Calculated properties

formula & symmetry & method & remark & formation energy [eV atom⁻¹] \\
\hline
TlInS2-III & P63/mmc & DFT-LDA & doubtful: it includes the strain energy of another functional's geometry & -0.61 \\